Computed values

## CaFe4O12Sr3 (space group No. 123)
DFT-r2SCAN results
D_calc: 5.40 g/cc
decomposition energy ΔE_d (compound minus competing phases): 10 meV atom⁻¹
cohesive energy (E_coh): 5.28 eV atom⁻¹
DOS at the Fermi level: 0.18 per eV per atom

## Fe2NaO4 (space group No. 2)
DFT-r2SCAN results
D_calc: 4.00 g/cc
decomposition energy ΔE_d (compound minus competing phases): 47 meV atom⁻¹
cohesive energy (E_coh): 4.72 eV atom⁻¹